SnSi2 [P-3m1, No. 164]; rSCAN; near-Fermi-level density of states (DOS, window half-width ≈ 0.2 eV): 0.222 states/eV per atom
V4NbC5 [I4/mmm, No. 139]; DFT (PBE); formation energy per atom: -0.5 eV/atom
V2NiGaN [P4/mmm, No. 123]; DFT (r2SCAN); near-Fermi-level density of states (DOS, window half-width ≈ 0.2 eV): 0.502 states/eV per atom
Sn2PbSeTe2 [P3m1, No. 156]; DFT (PBEsol); formation energy per atom: -0.4 eV/atom
MoNbS4 [P-6m2, No. 187]; PBE+D3(BJ); mass density: 4.897 g/cm3; mean nearest-neighbor separation: 2.432 Å; lattice parameter along the a axis: 3.224 Å; lattice parameter c: 11.95 Å; mean Nb-site bond distance (CN = 6): 2.448 Å
MgZnSe2 [P63mc]; DFT (PBE); lattice parameter along the a axis: 4.148 Å; lattice parameter c: 13.56 Å; mass density: 4.071 g/cm3; mean nearest-neighbor separation: 2.512 Å
CaCo2ZrO6 [R32, No. 155]; DFT (PBEsol); mass density: 5.963 g/cm3; mean nearest-neighbor separation: 1.935 Å; lattice parameter along the a axis: 5.272 Å; lattice parameter c: 11.98 Å; mean Zr-site bond distance (CN = 3): 2.056 Å
Pb2TiSnO6 [Pmm2, No. 25]; DFT (LDA); lattice parameter along the a axis: 3.954 Å; lattice constant b: 7.861 Å; lattice parameter c: 4.077 Å; mass density: 8.871 g/cm3; mean nearest-neighbor separation: 2.029 Å
CsCl-type MgLi; DFT (PBEsol); near-Fermi-level density of states (DOS, window half-width ≈ 0.2 eV): 0.416 states/eV per atom; average electron speed at the Fermi level: 9.184 10⁵ m/s; Voigt–Reuss–Hill shear modulus: 17.14 GPa; E_VRH: 42.31 GPa; single-crystal elastic constant C11: 36.65 GPa; single-crystal elastic constant C12: 21.46 GPa
Li2SnMoO6 [R3]; DFT (PBE); min. optical phonon freq. at Γ (imag. as negative): 149.6 cm-1; direction-averaged optical dielectric constant: 5.830; static refractive index n(0) averaged over directions: 2.414; optical anisotropy Δn (ne − no): 0.068
HfTi5N6 [C2/m, No. 12], +0.8% uniaxial strain along [100]; DFT (PBEsol); near-Fermi-level density of states (DOS, window half-width ≈ 0.4 eV): 0.399 states/eV per atom; energy relative to the unstrained structure: 0.809 meV atom⁻¹; σ (uniaxial, tension positive): 3.617 GPa
Cs2LiGaI6 [P4/mmm]; DFT (PBEsol); average volume per atom: 38 A^3/atom